DFT results

Fe2CoGa (space group F-43m); r²SCAN+D3; net moment: 1.6 μB/atom; vs measured: Fe2CoGa (L2_1, Fm-3m): saturation moment per atom 1.27 μB
xenotime YbPO4; r²SCAN+D4 (remark: in its own antiferromagnetic order); net moment: 0.0 μB/atom
monoclinic BaCuB2O5 (space group No. 5); r²SCAN+D4; net moment: 0.1 μB/atom
monoclinic potassium ytterbium tungsten oxide KYbW2O8 (space group No. 15); r²SCAN+D4 (remark: in its own antiferromagnetic order); net moment: 0.0 μB/atom